DFT results

Formula & Symmetry & Functional & Remark & C11 [GPa] & C12 [GPa] & C13 [GPa] & C33 [GPa] & C44 [GPa] \\
\hline
tetragonal ZnSnO$_2$ & P4mm, #99 & PBE+D3(BJ) & doubtful: the cell is unstable against strain in DFT & 90.73 & 83.93 & 9.59 & 20.30 & -5.14 \\